DFT results

polar orthorhombic Hf0.5Zr0.5O2 (space group Pca2₁), (001) epitaxial film, -1% biaxial strain, alloy modeled by one Hf16Zr16O64 SQS by DFT-r2SCAN (remark: not checked against measurements) -> mean strain-clamped static permittivity, electronic plus ionic 22.7, static relative permittivity εr along the film normal at constant strain 23.9, mean high-frequency relative permittivity 4.88, long-axis (a) static dielectric constant, strain-clamped 19.8, εb at fixed strain (static) 24.3, low-frequency dielectric constant along [001], the polar axis, at constant strain 23.9
amorphous InGaZnO_x (In/Ga/Zn molar ratio 1/3/2), O atom (bonded to 1 In, 1 Ga and 2 Zn at 1.84 to 2.14 Å), pristine, quenched model 2 by HSE06 on r²SCAN geometries (remark: such values missed their lab check; a learned potential made the glass) -> C_Q (e²qQ/h) of ¹⁷O 3.07 MHz
erbium-doped wurtzite AlN (50% of cation sites), zero external stress, single Al24Er24N48 SQS cell, concerted ferroelectric switching via layered hexagonal geometry by DFT-PBEsol (remark: the same calculation in r2SCAN+rVV10 missed its lab check; real films switch at far lower fields) -> forward intrinsic coercive field (maximum-slope estimate from the switching path) 11.3 MV/cm, intrinsic coercive field from max. dE/dP along the path, backward switching 11.6 MV/cm
clean Si(001) 2×1, reaction SiH4(g) → SiH3* + H* (dissociative adsorption) at facing atoms of two dimer rows (bare Si and bare Si), slab model with a 2.36 nm² lateral cell by r²SCAN+rVV10 (remark: this method missed its lab check on barriers; a state with two lone dangling bonds may have a lower, spin-polarized form) -> barrier height referenced to the adsorbed state 0.03 eV, transition state energy with respect to the isolated reactants -0.40 eV, reverse barrier 1.67 eV, effective energy barrier (largest climb from any state to any later state on the path) 0.03 eV
gaseous RhCl4⁻, triplet, anion of: rhodium tetrachloride by ωB97X-D3(BJ) -> distance between the central Rh atom and a coordinating Cl atom 2.263 Å, Cl-Rh-Cl bond angle (min.) 93 degrees, max. bond angle Cl-Rh-Cl 151 degrees
gas-phase DI process [LiCl]2 + e⁻ → LiCl + LiCl⁺ + 2 e⁻ by CCSD(T)//ωB97X-D3(BJ) (remark: not checked against measurements) -> thermochemical threshold Eth(0 K) 11.81 eV
Cu (space group Fm-3m), B step (close-packed, with a triangular microfacet) on the (111) surface, unreconstructed, one layer high, from the vicinal (331) surface with terraces 5.1 Å wide, for the Cu atom with 7 neighbours within 3.03 Å by DFT-PBEsol -> displacement u⊥ from the bulk lattice site (normal to the vicinal plane, positive outwards) -0.13 Å, mean signed deviation of bond lengths from their bulk values -1.8 %, occupied d-band center relative to the Fermi level -2.44 eV
Σ99 (557)[1-10] symmetric tilt grain boundary in diamond-cubic C by DFT-r2SCAN (remark: a lower structure may exist) -> r_max of interstitial sites (site centre to nearest nucleus) 1.86 Å
La-doped anatase TiO2 with 2 La substituting for Ti and 1 oxygen vacancy per 8 formula units, most stable configuration found, fully relaxed cell by DFT-PBEsol (remark: the same calculation in r2SCAN+rVV10 missed its lab check; the rutile cell is probably only metastable; the rutile cell is partly reconstructed; the anatase cell is probably only metastable; the anatase cell is partly reconstructed; these methods wrongly put other TiO2 phases below rutile) -> ΔE_tot w.r.t. the rutile-type phase -123.3 meV per formula unit
H_i in a-Ga-Zn-O (Ga:Zn = 2:1) by HSE06 (relaxed in HSE06) (remark: a learned potential made the glass; not checked against measurements) -> σ_sites of the minimum single-hop proton hopping barrier to another O, q = +1 0.36 eV, σ over sites of the lowest single-hop barrier for metal-bonded H to hydroxyl, charge -1 0.45 eV
polar o-phase (Pca21) ZrO2 (010) film with 6 layers of metal ions and vacuum on both sides, polar c axis, 1 × (3 O → 2 N) per 27 Å² cell on each surface by r²SCAN+rVV10 (remark: not checked against measurements) -> surface energy per unit area (mean of both faces, relative to the crystal and free NH3 and H2O at 0 K) 5.10 J m⁻², E_rel w.r.t. bulk monoclinic P21/c, NH3(g) and H2O(g) at 0 K 1456.7 meV per cation, polymorph energy of the bulk from which the slab was cut, measured from the monoclinic (P21/c) bulk 34.8 meV per cation, oxygen-to-nitrogen exchange reaction energy of the bare film with NH3, evolving H2O, per 3 O replaced by 2 N (negative when favoured) 5.029 eV, abs(E_vac(top face) − E_vac(bottom face)) 0.00 eV, ionization energy shift with respect to the bare film (referenced to the bulk band edge, average of both faces) -1.63 eV
disordered RuO2 layer on Ru(0001), with 3.8 OH per nm² (a model of ruthenium's native oxide), reaction O-H* + Hf(NMe2)4 → O-Hf(NMe2)3* + HNMe2 (Hf(NMe2)4 = tetrakis(dimethylamido)hafnium) at a full inhibitor layer of (dimethylamino)trimethylsilane (bound by SiMe3(NMe2) + H* → SiC3H9* + C2H7N; 2.5 per nm²), 1.57 nm² cell, gas at 10 Pa by transition-state theory on r²SCAN+rVV10 (remark: not checked against measurements; a surface atom is drawn up, over an unknown barrier; from a constrained structure, not a true saddle; its electronic state is in doubt; one patch of a glass that a learned potential made; the separated products may be too high; the top may be a constrained point on the way into the layer; with estimated vibrations) -> log10 of the site-normalized net reaction rate in s⁻¹ at 150 °C, with competing channels neglected -12.8, log10 of the site-normalized net reaction rate in s⁻¹ at 250 °C, with competing channels neglected -11.4, log10 of the site-normalized net reaction rate in s⁻¹ at 350 °C, with competing channels neglected -10.4
gaseous Pt(OH)2, name: dihydroxoplatinum by ωB97M-V//ωB97X-D3(BJ) (remark: not checked against measurements) -> vertical detachment energy of the anion 2.63 eV
dissociation of adsorbed cyclo[CH(SiH)CHCHCHCH] into adsorbed Cp and SiH on Si-terminated RhSi(011) (MnP structure, axes b < a < c) by RPBE//rev-vdW-DF2 (remark: not checked against measurements) -> reaction energy with each species adsorbed separately 0.19 eV
AlN(0001) with 75% of the surface Al atoms bearing NH2 and 25% bearing NH3, tetrakis(dimethylamido)hafnium adsorbed, 1.00 nm² of surface per supercell by optB88-vdW//r²SCAN+rVV10 (remark: not checked against measurements; the polar slab has an unscreened field) -> molecular ΔE_ads (negative for binding) -0.98 eV
splitting of the Zr–N bond of Zr(OH)3-NHZr(OH)3 (a molecular model of the oxidised surface of zirconium nitride) on reaction with HCl in water, route starting with metal binding of the new group, in 1 M pre-associated etchant with 3 extra explicit solvent waters by LC-ωPBE-D3(BJ)/SMD//B3LYP-D4 (remark: this method missed its lab check; includes the metal's uptake of water; the metal may hold too few waters; forms with a further bridge, which can be much lower, were left out) -> Gibbs free energy of the reactant complex relative to the separated reactants at 25 °C -173.7 kJ mol⁻¹, Gibbs free energy of the first transition state (Zr-Cl bond formation) relative to the separated reactants at 25 °C -148.0 kJ mol⁻¹, G(intermediate) − G(separated reactants) at 25 °C (bond intact, new non-aqua ligand on the metal) -188.2 kJ mol⁻¹, ΔG(separated reactants → product complex) at 25 °C -234.5 kJ mol⁻¹
monoclinic InGaZnO4 (space group P2/m, no. 10), substitutional Fe on the Ga site (FeGa), Ga and Zn ordered in rows, charge +1, spin 2, about Cs symmetry, nucleus: Zn with 4 O at 1.97 to 2.00 Å, 3.33 Å from the atom with the most spin, mean of 2 alike by DFT-HSE06 -> atomic spin population (Voronoi partitioning) 0.007 electrons, l = 0 projected spin population in the atom's PAW sphere 0.002 electrons, net p-electron spin within the atom's projector augmented-wave sphere 0.003 electrons, d-orbital spin population in the atom's PAW sphere 0.003 electrons
reaction RuO(Cp)* → Ru(Cp)* + O* on Ru(0001) by rev-vdW-DF2 -> breaking Ru-O bond distance at the TS 2.60 Å, abs(ν_imag) at the TS, rigid slab 86 cm-1, q_ads(TS), net Bader charge -0.57 e, ZPE difference between transition state and initial state -0.02 eV
h-BN, Na interstitial (Na(i)) by DD-RSH-CAM (remark: a lower state may be missing; this method missed its lab check) -> transition level ε(0/+) measured from the VBM 6.08 eV, transition level ε(0/+) measured down from the CBM 0.65 eV
orthorhombic PtSi (space group Pnma, no. 62), single Si self-diffusion hop by the vacancy mechanism, 3.56 Å hop along (0.14, -0.5, -0.5) in fractional coordinates by r²SCAN + a wind-force scattering model (remark: this method missed its lab check; the crystal distorts easily, so it may depend on the cell; its sign is often wrong in transition metals) -> K (= Z*w·ρ, j ∥ jump direction, negative along the electron flow) -58 μΩ-cm
NH2OH + Zn(OH)(OZn(OH)(H2O)2)(H2O)2 → Zn(OH)(ONH2)(H2O)2 + Zn(OH)2(H2O)2 in aqueous solution, undissociated solutes at 1 mol L⁻¹ in pure water, no explicit solvent molecules by ωB97M-V/SMD//B3LYP-D4 (remark: checked against only a few measurements) -> Gibbs free energy change for the reaction at 25 °C 48.2 kJ mol⁻¹, Eel(products) − Eel(reactants) 67.5 kJ mol⁻¹
HF* + O* -> OH* + F* step on the Rh(211) slab by harmonic transition-state theory on rev-vdW-DF2 (remark: this method missed its lab check on barriers) -> base-10 logarithm of the per-site reverse rate constant in s⁻¹ at 300 °C and unit coverages 7.0
the gas-phase reaction Ru(cyclo[CHCHCHCHN])(EtCp) + Si(OH)4 → Ru(OSi(OH)3)(EtCp) + cyclo[CHCHCHCHNH], second reactant: a molecular model of a silanol, in a model with no Si-H; surface modeled: silica by transition-state theory with Eckart tunneling on PBE0-D3(BJ)//ωB97X-D3(BJ) (remark: not checked against measurements) -> log10 rate constant (cm3 molecule-1 s-1, 100 °C, high-P limit) -27.7, log10 rate constant (cm3 molecule-1 s-1, 200 °C, high-P limit) -25.0, log10 rate constant (cm3 molecule-1 s-1, 300 °C, high-P limit) -23.4, log10 rate constant (cm3 molecule-1 s-1, 400 °C, high-P limit) -22.2
a shorted capacitor of wurtzite Al0.67Sc0.33N (0001) between Mo(110) electrodes, 6 cation planes thick, ordered alloy with zigzag chains of the rarer cation, bcc Mo strained to fit the film, abrupt single-domain model by TASK on r²SCAN+rVV10 geometries (remark: the same calculation in HSE06 missed its lab check; the film is so thin that its interfaces distort its middle) -> n-type Schottky barrier with polarisation pointing away from the interface 1.24 eV, φBn at the interface where P points from the film into the electrode 1.78 eV, hole Schottky barrier height with polarization pointing away from the interface 2.68 eV, hole barrier Φh at the interface with positive bound polarization charge 2.14 eV
Ti interstitial within a freestanding 2H-WSe2 monolayer by rev-vdW-DF2 (remark: the same atoms are lower as another defect; such values missed their lab check) -> transition level ε(0/+) measured from the VBM -0.02 eV, transition level ε(0/+) measured down from the CBM 1.62 eV, (+1/0) transition level referenced to vacuum -5.33 eV, transition level ε(-/0) measured from the VBM 1.64 eV, transition level ε(-/0) measured down from the CBM -0.04 eV, (0/-1) transition level referenced to vacuum -3.67 eV
Y on the Al site at the 180° domain boundary on the (21-30) plane in wurtzite AlN, kinked IDB*, kink spacing 2½ cells, migrating by kink motion, charge state 0, one defect per 82 Å² of wall by r²SCAN+rVV10 (remark: not checked against measurements) -> energy barrier for the domain wall to step through the defect in the easier direction 0.795 eV, energy barrier for the domain wall to step through the defect in the harder direction 0.827 eV, Ea for domain-wall motion past the defect (overall, easy direction) 1.181 eV, highest overall energy barrier for domain-wall motion past the defect in the harder direction 1.198 eV, Eb of the pristine domain wall (same wall area) 1.025 eV
native oxide of molybdenum, modeled as amorphous MoO3 with 4.1 OH per nm², tricarbonyl(trimethylenemethane)ruthenium adsorbed on a full inhibitor layer of (dimethylamino)trimethylsilane (bound by SiMe3(NMe2) + H* → SiC3H9* + C2H7N; 2.7 per nm²), 1.46 nm² of surface per supercell by transition-state theory on r²SCAN+rVV10 (remark: not checked against measurements; one patch of a glass that a learned potential made; with estimated vibrations) -> decadic logarithm of the molecular desorption rate constant in s⁻¹ at 150 °C 12.8
the gas-phase dissociative ionization e⁻ + SnCpCl3 → SnCpCl2 + Cl⁺ + 2 e⁻ by B2GP-PLYP-D3(BJ)//ωB97X-D3(BJ) (remark: not checked against measurements) -> thermochemical threshold Eth(0 K) 16.47 eV
α-cristobalite SiO2(101) surface with 4.9 single silanol groups per nm², band of the symmetric C-H stretch of CH3 bonded to Si (one mode per cell) at the reacting site after the step O-H* + SiMe2(NMe2)2 → O-SiMe(NMe2)2* + CH4, computational cell 1.6 nm² in area by r²SCAN+rVV10 (remark: such values missed their lab check in r2SCAN+rVV10; the product may have lower forms) -> ω_harm 3011 cm-1, anharmonic frequency (Morse estimate) 2884 cm-1, harmonic wavenumber with deuterium substituted for hydrogen 2164 cm-1
V_O+NH near the interface of amorphous Al2O3 on amorphous InGaZnO4, depth in a-InGaZnO4 = 6.4 Å, relative to interface 1 by TASK (remark: one site in one model; a metastable level in HSE06; the glass itself may hold the carrier; the same calculation in HSE06 missed its lab check) -> (+1/0) charge transition level above the a-InGaZnO4 VBM 0.51 eV
reaction SeF(g) + e⁻ → Se⁺(g) + F⁻(g) + e⁻ by PBE0-D3(BJ)//ωB97X-D3(BJ) (remark: not checked against measurements) -> thermochemical threshold Eth(0 K) 9.89 eV
free-standing Hf0.5Zr0.5O2 slab (parent phase: non-polar orthorhombic Pbcn, orientation: (011), cation layers: 5), clean slab, Hf and Zr on alternating planes, indexed to a 4.9 × 5.7 × 5.2 Å bulk cell by r²SCAN+rVV10 (remark: the same calculation in HSE06 missed its lab check; it may have no barrier to the lower form; only metastable; the k-mesh can miss a band edge) -> depth of the bulk valence band maximum below the higher of the two surface vacuum levels 6.95 eV, bulk-referenced IP of the surface with the lower vacuum energy 6.66 eV